Simulation summary

| Formula | Symmetry | System | Functional | Remark | Mean electron effective mass [m_e] | experiment |
|---|---|---|---|---|---|---|
| ordered YSc0.75In0.25N2 | P2/m | -1% axial strain in the [001] direction | PBEsol | doubtful | 0.22 | - |
| ordered NaTa0.5Nb0.5O3 | R-3 | - | PBE | doubtful | 0.48 | - |
| Ba2ZrPbO6 | Pmmm | on the lattice of Ba2ZrTiO6 | PBE | - | 0.24 | - |
| NaScHf2O6 | I-42m | pressurized to 8 GPa | PBE | doubtful | 3.93 | - |
| α-silicon nitride | P31c | ε_biax = -3% in the (0001) plane, all other strains zero | GFN1-xTB (tight binding) | - | 1.00 | Si3N4 (amorphous): electron mass 0.5 m_e (film, approximate value) |
| lanthanum scandate | P3m1 | - | rSCAN | - | 1.02 | - |
| bismuth tribromide | P6322 | (0001) plane strained biaxially by -3% | r²SCAN+D3(BJ) | doubtful: the result may have an error that comes from the set-up or the analysis | 0.65 | - |
| ordered Na0.5Li0.5H | P4/mmm | (001) plane strained biaxially by -2% | PBEsol | - | 0.44 | - |
| BaSrZrPbO6 | Pmmm | - | PBE | - | 0.30 | - |
| SiGeN2O | Cc | - | PBE+D3(BJ) | - | 0.43 | - |
| ordered AlP0.5As0.5 | R3m | - | r²SCAN | - | 0.32 | - |
| GaBiO4 | P3121 | (0001) plane strained biaxially by -3% | PBE | - | 0.36 | - |
| Mg2TiSiO6 | R3 | -3.6% uniaxial strain along [0001] | PBEsol | doubtful | 2.16 | - |
| Tl2Y2S3O | Pm | ε_biax = +2% in the (001) plane, all other strains zero | r²SCAN+rVV10 | - | 0.66 | - |
| AgBiO2 | C2/m | - | AM05 | - | 0.37 | - |
| cubic perovskite CsCaBr3 | Pm-3m | - | PBE | - | 0.34 | - |
| ordered Rb0.5Li0.5TaO3 | Pmm2 | +1% axial strain in the [100] direction | PBE | - | 0.49 | - |
| Al6N5P | P-6m2 | - | PBE+D3(BJ) | - | 0.23 | - |
| cubic double perovskite Sr2GaSbO6 | - | (110) plane strained biaxially by -1% | RPBE | doubtful: the gap is so narrow that the bands may be inverted | 0.13 | - |
| SnSi2GeO8 | P1 | - | vdW-DF-C09 | - | 0.62 | - |
| ordered Sr0.5Ca0.5HfO3 | P4/mmm | pressurized to 3 GPa | LAK | - | 0.51 | - |
| strontium orthotellurate | R-3 | - | PBE | - | 0.47 | - |
| ScInO3 | R32 | (0001) plane strained biaxially by +2% | PBE | - | 0.32 | - |
| Ge4SSe2Te | Pm | +4.5% uniaxial strain along [010], other dimensions held | LDA | - | 0.23 | - |